DFT results

Calculations on SnZn$_2$SiO$_6$ in No. 146 with SevenNet-l3i5 (machine-learned potential) yield a wavenumber of the lowest-lying optical phonon at the Brillouin zone centre (negative if imaginary) of 93.63 cm⁻¹.

Calculations on an atomically thin sheet of BiSbSe$_3$ with MACE-MPA-0 (machine-learned potential) yield a wavenumber of the lowest-lying optical phonon at the Brillouin zone centre (negative if imaginary) of 44.27 cm⁻¹.

With SevenNet-l3i5 (machine-learned potential), we obtain for Co$_6$GeSi$_5$ in No. 25 a wavenumber of the lowest-lying optical phonon at the Brillouin zone centre (negative if imaginary) of 67.11 cm⁻¹.

Calculations on HfSnSSe3 in P3m1 (at 4.5 GPa) with PBE+D3(BJ) yield a wavenumber of the lowest-lying optical phonon at the Brillouin zone centre (negative if imaginary) of 36.52 cm⁻¹.